Q: What does HSE06 give for LiLa3TiO7 (space group P2_1)?
A: The theoretical minimum direct band gap is 5.03 eV and the theoretical band gap including spin-orbit coupling is 4.99 eV.

Q: What does PBEsol+DMFT at 600 K, paramagnetic give for Li7Nb12O24 (space group P-1)?
A: The correlation-induced mass enhancement calculated with DMFT is 1.15, the electronic specific heat coefficient γ per formula unit from dynamical mean-field theory is 38.7 mJ/(mol K²), the maximum DMFT instantaneous local moment √⟨m_z²⟩ is 1.52 μB, the max. long-lived local moment m_z (DMFT, PM phase) is 0.16 μB and the DMFT bandgap E_g in the PM phase is 0.0 eV.

Task: estimate the r2SCAN result for Ta3C (space group R-3m).
Answer: shear modulus 52 GPa and elastic modulus (E) 146 GPa

Q: What does DD-r2SCANH with spin-orbit coupling give for Cs8AuTl3In5Ga3 (space group R3c)?
A: The bandgap difference (lowest direct − fundamental, DD-r2SCANH) is 0.04 eV.

Task: estimate the r2SCAN result for ScTi2C2N (space group P3m1).
Answer: net magnetization 0.00 μ_B/atom

Q: What does r2SCAN give for LuNbO3 (space group R-3) (remark: the magnetic order is undecided)?
A: The maximum local magnetic moment is 0.20 μB and the J_s is 0.06 T.

Task: estimate the r2SCAN+rVV10 result for MnAuNbS4 (space group P2/m).
Answer: volume per atom 22.6 Å³ per atom

Task: estimate the G0W0@r2SCAN, before the exciton result for KLiMgTe2 (space group I-4m2).
Answer: one-shot GW bandgap before subtracting the exciton binding energy 3.91 eV